calcite-type ZnCO₃, +0.8% biaxial strain in the (0001) plane / DFT (r2SCAN) / electron effective mass 0.67 m_e
C2 Hf1 Si1 (space group P3m1) / DFT (PBEsol) / electron effective mass 0.57 m_e
Al2 O6 Pb1 Ti1 (space group P4/mmm), at 10 GPa / DFT (PBE) (remark: doubtful) / electron effective mass 1.14 m_e
wurtzite SiC / DFT (r2SCAN) / electron effective mass 0.35 m_e [lab value: SiC (alpha, wurtzite, P63mc): electron mass = 0.6 m_e (300 K)]